Within scalar-relativistic r²SCAN, an isolated pair of neutral F and Na atoms (lowest electronic state found, spin-unrestricted) is found to have a ⟨S²⟩ at 0.35 Å of 0.47, a ⟨S²⟩ at 0.4 Å of 0.00, a ⟨S²⟩ at 0.45 Å of 0.00, a ⟨S²⟩ at 0.5 Å of 0.00, a ⟨S²⟩ at 0.6 Å of 0.00 and a ⟨S²⟩ at 0.7 Å of 0.00. The reaction HfI4 → HfI3* + I* on clean tungsten (110) surface (supercell area 1.13 nm², p_gas = 10 Pa) was studied in transition-state theory on optB88-vdW//r²SCAN+rVV10 (remark: r2SCAN+rVV10 missed its lab check on sticking probabilities; other bonds change too; the product can fall back, so it assumes a further step that takes 1 s), where its log10 of the net rate per site in s⁻¹ at 150 °C, ignoring competing reactions equals 0.4, its log10 of the net rate per site in s⁻¹ at 250 °C, ignoring competing reactions equals 0.3, its log10 of the net rate per site in s⁻¹ at 350 °C, ignoring competing reactions equals 0.3 and its log10 of the net rate per site in s⁻¹ at 450 °C, ignoring competing reactions equals 0.3. the gas-phase dissociation AsEt3 → AsEt2 + C2H5 was studied in B2GP-PLYP-D3(BJ)//ωB97X-D3(BJ) (remark: not checked against measurements), where its BDE(0 K) equals 2.59 eV. A zinc–beryllium defect pair (Zn_Ga–Be_Ga) in β-Ga2O3 (C2/m) (charge -1, at a 4-fold site of Ga and a 6-fold site of Ga, C1 symmetry, atom: the defect's Be, with 4 O as neighbours) was studied in HSE06 at r²SCAN's lattice, where its highest single-atom vibrational wavenumber with all other atoms frozen equals 718 cm^-1. Within RPBE on r²SCAN geometries, silicon interstitial migration in Ti (P6_3/mmc) (remark: not checked against measurements) is found to have a dissolution energy of Si at the rate-limiting saddle point (reference: bulk silicon) of 1.14 eV. Within RPBE//rev-vdW-DF2, NH2 on Ni(111) (periodic surface cell of 0.85 square nanometres) (remark: not checked against measurements; at best metastable in rev-vdW-DF2) is found to have an adlayer formation energy per adsorbate at 14.2/nm², with gaseous NH3 and H2 as reference states of 0.99 eV. W(NtBu)2(NMe2)2 adsorbed on bare Si(100), with buckled dimers (p(2×2)) (coverage 0.42 × 10¹⁴ cm⁻², molecular state) was studied in r²SCAN+rVV10 (remark: the gap nearly closes, so it's sensitive to the cell and method), where its min. d(W–Si), adsorbate W to surface Si equals 2.66 angstrom, its min. d(N–Si), adsorbate N to surface Si equals 1.76 angstrom, its largest change in W-N bond length on adsorption equals 0.299 angstrom, its largest change in C-N bond length on adsorption equals 0.058 angstrom and its largest change in C-H bond length on adsorption equals -0.011 angstrom. Within GGA-PBEsol, the band of the rock of CH2 bonded to C and N (mixed with the rock of CH3 bonded to C; 3 modes per cell) at the reacting site after the step Hf(NEtMe)4 → Hf(NEtMe)3* + NEtMe* on Si3N4(0001) (β phase, clean surface) (slab model with a cell area of 1.5 nm²) (remark: such values missed their lab check in r2SCAN+rVV10; the product may have lower forms) is found to have an intensity-weighted harmonic frequency ΣI_iω_i/ΣI_i of 750 cm^-1. An O atom (bonded to 1 Ti at 1.93 Å and 2 Hf at 2.04 to 2.08 Å; 2.1 Å into the monoclinic HfO2(010) from the electrode's outer plane) in a stack of TiN(001)/m-HfO2(010)/TiN(001) stack with 7.5 extra O atoms per nm² was studied in r2SCAN meta-GGA (remark: one small model of the interface), where its ground-state Bader charge of O equals -1.25 e and its number of extra electrons on the core-ionised atom in bands within approximately 1 eV of the Fermi level equals -0.01. OH on Mo(110) precovered with 0.5 ML O in threefold hollow sites, (2×1) cell (coverage 0.89 × 10¹⁴ cm⁻², molecular state) was studied in r²SCAN+rVV10, where its min. d(O–Mo), adsorbate O to surface Mo equals 2.10 angstrom and its largest change in O-H bond length on adsorption equals -0.005 angstrom. Within r²SCAN+rVV10//rev-vdW-DF2, the reaction SiF2I2* → SiFI2* + F* on Si-terminated NiSi2(111) (remark: not checked against measurements) is found to have a reaction energy relative to isolated adsorbed species, without coadsorbate interactions of -0.97 eV. Within r2SCAN meta-GGA, a Zn atom (bonded to 4 O at 1.87 to 2.12 Å) in amorphous phase of In-Ga-Zn-O with 3:1:1 cation stoichiometry (pristine, quenched model 3) (remark: such values missed their lab check; a learned potential made the glass) is found to have a C_Q (e²qQ/h) of ⁶⁷Zn of -31.1 MHz and a η (EFG) of 0.49. magnesium impurity at the CSL Σ5 (310)[001] symmetric tilt boundary in fcc copper (1 solute atom per 0.81 nm²) was studied in r2SCAN meta-GGA (remark: not checked against measurements), where its free surface segregation energy E_seg (bulk Cu substitutional reference, as-cleaved solute site, exothermic negative) equals -0.74 eV. Within rev-vdW-DF2, selenium vacancy in free-standing single-layer GaSe (remark: such values missed their lab check) is found to have a double donor level (+2/+1) above Ev of -0.42 eV, a double donor level (+2/+1) below Ec of 2.28 eV, a Fermi-level position of the +2/+1 charge-state transition, with the vacuum level as zero of -6.43 eV, a donor level (+1/0) above Ev of 0.00 eV, a donor level (+1/0) below Ec of 1.87 eV and a Fermi-level position of the +1/0 charge-state transition, with the vacuum level as zero of -6.02 eV. a single Ga adatom on clean GaN(10-10) was studied in transition-state theory on HSE06//r²SCAN+rVV10 with r²SCAN+rVV10's prefactor (remark: the same calculation in r2SCAN+rVV10 missed its lab check on barriers; the prefactor is assumed, and may be tenfold off), where its rate constant k_hop(25 °C) per path, easiest direction equals 23000 s⁻¹, its rate constant k_hop(100 °C) per path, easiest direction equals 1e+06 s⁻¹, its rate constant k_hop(250 °C) per path, easiest direction equals 7.8e+07 s⁻¹ and its rate constant k_hop(400 °C) per path, easiest direction equals 8.6e+08 s⁻¹. a slab model of the orthorhombic Pbcn Hf0.5Zr0.5O2 (010) surface (free-standing, 6 cation layers) (hkl relative to a 4.9 Å × 5.7 Å × 5.2 Å cell, alternating Hf and Zr cation planes, each surface covered with 2 H2O per 26 Å² cell) was studied in one-shot HSE06 on r²SCAN+rVV10 orbitals and geometries (remark: the same calculation in r2SCAN+rVV10 missed its lab check; it may have no barrier to the lower form; only metastable), where its surface formation energy (mean of both faces, relative to the crystal and free H2O at 0 K) equals -0.01 J/m² and its [E(slab + n H2O) − E(bare slab) − n E(H2O)]/n equals -1.081 eV.